{"formula": "HfSiC₂", "sg": "P6₃mc", "xc": "GLLB-SC", "remark": "doubtful", "hole effective mass m_h* harmonically averaged over directions [m0]": 1.318}
{"formula": "15R-ZnS", "sg": "R3m", "xc": "DFT-r2SCAN", "hole effective mass m_h* harmonically averaged over directions [m0]": 0.439, "lab value": "ZnS (wurtzite, P63mc): hole mass = 0.6 m_e"}